First-principles data

formula & system & theory & remark & result \\
\hline
H-terminated Si(110) & reaction GeCl2(g) + H* → GeHCl2* (insertion in a surface bond) at a surface Si atom, 1.25 nm² slab cell & transition-state theory on ωB97M-V//r2SCAN+rVV10 with a CCSD(T) cluster correction & not checked against measurements & log10 of the rate of crossing the barrier in s⁻¹ (from the gas at 1 Torr, per free site, 400 °C) -5.9; log10 of the rate of crossing the barrier in s⁻¹ (from the gas at 1 Torr, per free site, 600 °C) -4.1; log10 of the rate of crossing the barrier in s⁻¹ (from the gas at 1 Torr, per free site, 800 °C) -3.0; log10 of the rate of crossing the barrier in s⁻¹ (from the gas at 1 Torr, per free site, 1000 °C) -2.2; log10 of the rate constant of crossing the barrier in s⁻¹ (from the adsorbed state, 400 °C) 2.3; log10 of the rate constant of crossing the barrier in s⁻¹ (from the adsorbed state, 600 °C) 4.6 \\
α-cristobalite SiO2(101) with 4.9 single Si-OH groups per nm² & reaction O-Si(SiCl3)Cl2* + H → O-Si(SiCl3)Cl* + HCl (ligand's removal by a hydrogen atom; following O-H* + Si2Cl6 → O-Si(SiCl3)Cl2* + HCl; the grafted Si is bonded to one O of the surface; SiCl3 = trichlorosilyl), 1.63 nm² slab cell & transition-state theory on ωB97M-V//r2SCAN+rVV10 with a CCSD(T) cluster correction & not checked against measurements & log10 of the rate of crossing the barrier in s⁻¹ (from the gas at 1 Torr, per free site, 100 °C) -6.4; log10 of the rate of crossing the barrier in s⁻¹ (from the gas at 1 Torr, per free site, 200 °C) -3.9; log10 of the rate of crossing the barrier in s⁻¹ (from the gas at 1 Torr, per free site, 300 °C) -2.3; log10 of the rate of crossing the barrier in s⁻¹ (from the gas at 1 Torr, per free site, 400 °C) -1.1 \\
H-terminated Si(001)-(2×1) & reaction GaCH3(g) + H* → GaH(CH3)* (insertion in a surface bond) at a surface Ge atom next to Si, periodic cell with a 2.36 nm² cross section & transition-state theory on RPBE//r2SCAN+rVV10 & not checked against measurements & log10 of the rate of crossing the barrier in s⁻¹ (from the gas at 1 Torr, per free site, 400 °C) -2.9; log10 of the rate of crossing the barrier in s⁻¹ (from the gas at 1 Torr, per free site, 600 °C) -1.5; log10 of the rate of crossing the barrier in s⁻¹ (from the gas at 1 Torr, per free site, 800 °C) -0.5; log10 of the rate of crossing the barrier in s⁻¹ (from the gas at 1 Torr, per free site, 1000 °C) 0.1 \\
m-HfO2(-111) fluorinated to 18.3 F per nm² & ligand transfer F* + SiCl4 → Cl* + SiFCl3, which hands Cl to a top Hf atom (originally bonded to 5 F and 3 O), lateral cell area of 1.31 nm² & transition-state theory on ωB97M-V//r2SCAN+rVV10 & r2SCAN+rVV10 missed its lab check on barriers; the starting site has a lower form; the surface is metastable, as it has a lower form & log10 of the rate of crossing the barrier in s⁻¹ (from the gas at 1 Torr, per free site, 150 °C) -7.6; log10 of the rate of crossing the barrier in s⁻¹ (from the gas at 1 Torr, per free site, 250 °C) -6.1; log10 of the rate of crossing the barrier in s⁻¹ (from the gas at 1 Torr, per free site, 350 °C) -5.0; log10 of the rate constant of crossing the barrier in s⁻¹ (from the adsorbed state, 150 °C) -2.0; log10 of the rate constant of crossing the barrier in s⁻¹ (from the adsorbed state, 250 °C) 0.5; log10 of the rate constant of crossing the barrier in s⁻¹ (from the adsorbed state, 350 °C) 2.2 \\
otherwise H-covered 4H-SiC(0001) & reaction SiCl2(g) + CH3* → CH2(SiHCl2)* (insertion in a surface bond) at a surface Si atom, with an H-terminated Si neighbour, 0.98 nm² supercell & transition-state theory on HSE06-D3(BJ)//r2SCAN+rVV10 & not checked against measurements & log10 of the rate of crossing the barrier in s⁻¹ (from the gas at 1 Torr, per free site, 1100 °C) -3.9; log10 of the rate of crossing the barrier in s⁻¹ (from the gas at 1 Torr, per free site, 1350 °C) -2.9; log10 of the rate of crossing the barrier in s⁻¹ (from the gas at 1 Torr, per free site, 1600 °C) -2.2; log10 of the rate constant of crossing the barrier in s⁻¹ (from the adsorbed state, 1100 °C) 4.6; log10 of the rate constant of crossing the barrier in s⁻¹ (from the adsorbed state, 1350 °C) 5.8; log10 of the rate constant of crossing the barrier in s⁻¹ (from the adsorbed state, 1600 °C) 6.7 \\
amorphous InGaZnO4 with 6.9 OH per nm² & reaction O-SiH2(NEt2)* + H2O → O-SiH2(OH)* + HNEt2 (co-reactant's ligand exchange; following O-H* + SiH2(NEt2)2 → O-SiH2(NEt2)* + HNEt2; the grafted Si is bonded to one O of the surface), 1.16 nm² cell & transition-state theory on rev-vdW-DF2//r2SCAN+rVV10 & r2SCAN+rVV10 missed its lab check on barriers; a lower path may exist; one patch of a glass that a learned potential made & log10 of the rate of crossing the barrier in s⁻¹ (from the gas at 1 Torr, per free site, 100 °C) 0.7; log10 of the rate of crossing the barrier in s⁻¹ (from the gas at 1 Torr, per free site, 200 °C) 0.8; log10 of the rate of crossing the barrier in s⁻¹ (from the gas at 1 Torr, per free site, 300 °C) 0.8; log10 of the rate of crossing the barrier in s⁻¹ (from the gas at 1 Torr, per free site, 400 °C) 0.8; log10 of the rate constant of crossing the barrier in s⁻¹ (from the adsorbed state, 100 °C) 2.1; log10 of the rate constant of crossing the barrier in s⁻¹ (from the adsorbed state, 200 °C) 4.1 \\
amorphous Si3N4 with 4.3 × 10¹⁴ F/cm² and 4.3 × 10¹⁴ NH/cm² & etch step (*N)2SiF2 + CF4(g) → (*N)SiF3 + *N(CF3) (CF4 breaking the Si-N back bond; once the site has reacted with 1 HF), at the Si atom initially bonded to two F (1.58, 1.58 Å) and two N (1.72, 1.74 Å), 1.72 Å bond cleaved, 1.16 nm² surface cell & transition-state theory on rev-vdW-DF2//r2SCAN+rVV10 & r2SCAN+rVV10 missed its lab check on barriers; its edge-sharing tetrahedra may be unusually reactive; one patch of a glass that a learned potential made; one site of one small amorphous model; the surface is metastable, as it has a lower form & log10 of the rate of crossing the barrier in s⁻¹ (from the gas at 1 Torr, per free site, 25 °C) -49.9; log10 of the rate of crossing the barrier in s⁻¹ (from the gas at 1 Torr, per free site, 250 °C) -27.7; log10 of the rate of crossing the barrier in s⁻¹ (from the gas at 1 Torr, per free site, 600 °C) -15.6; log10 of the rate constant of crossing the barrier in s⁻¹ (from the adsorbed state, 25 °C) -43.9; log10 of the rate constant of crossing the barrier in s⁻¹ (from the adsorbed state, 250 °C) -20.2; log10 of the rate constant of crossing the barrier in s⁻¹ (from the adsorbed state, 600 °C) -7.5 \\
clean Ge(001)-2×1 & reaction PH3(g) → PH2* + H* (dissociative adsorption) at neighbouring atoms of two dimers in one row (bare Ge and bare Ge), 2.56 nm² cell & transition-state theory on RPBE//r2SCAN+rVV10 & r2SCAN+rVV10 missed its lab check on barriers & log10 of the rate of crossing the barrier in s⁻¹ (from the gas at 1 Torr, per free site, 300 °C) -0.4; log10 of the rate of crossing the barrier in s⁻¹ (from the gas at 1 Torr, per free site, 400 °C) 0.0; log10 of the rate of crossing the barrier in s⁻¹ (from the gas at 1 Torr, per free site, 500 °C) 0.3; log10 of the rate constant of crossing the barrier in s⁻¹ (from the adsorbed state, 300 °C) 7.1; log10 of the rate constant of crossing the barrier in s⁻¹ (from the adsorbed state, 400 °C) 7.9; log10 of the rate constant of crossing the barrier in s⁻¹ (from the adsorbed state, 500 °C) 8.5 \\